First-principles data

## LaPt2ZnSi2 (P-3m1)
PBEsol results
formation energy per atom: -0.86 eV per atom

## CaMgVI<sub>6</sub> (P312), +2% biaxial strain in the (0001) plane, other dimensions held
r²SCAN+D3(BJ) results
net magnetization: 0.33 μB/atom

## bismuthinite (bismuth sulfide) (Pnma), -2.4% uniaxial strain along [001], other dimensions held
rVV10 results
ΔE vs. the undeformed cell: 3.222 meV atom⁻¹
σ (uniaxial, tension positive): -1.697 GPa

## CsAlTe<sub>2</sub> (C2/c)
r2SCAN results
remark: without LO-TO splitting
maximum zone-center phonon frequency (no LO-TO splitting): 359 cm^-1

## ZnSnBi<sub>2</sub> (I-42d), -0.75% uniaxial strain along [001]
r2SCAN results
average Poisson strain: 0.267 %

## Mg<sub>2</sub>Cd<sub>3</sub>S<sub>3</sub>Se<sub>2</sub> (R3m), +3% biaxial strain in the (0001) plane
OFR2 results
cell volume per atom: 26.0 Å^3/atom

## TaNbCo<sub>4</sub>Al<sub>6</sub> (I4/mmm), +0.5% biaxial strain in the (100) plane
r²SCAN+SOC results
mean density of states in a window of roughly ±0.4 eV centred on E<sub>F</sub>: 0.488 states/eV per atom
ΔE vs. the undeformed cell: 0.626 meV atom⁻¹
half-trace of the in-plane stress tensor (compression negative): 1.580 GPa

## Zr<sub>2</sub>TiN (Immm)
PBEsol+DMFT results
largest persistent d-electron local moment in the paramagnet: 0.149 μB
largest instantaneous d-shell magnetic moment: 1.552 μB
quasiparticle mass enhancement factor m*/m<sub>b</sub>: 1.087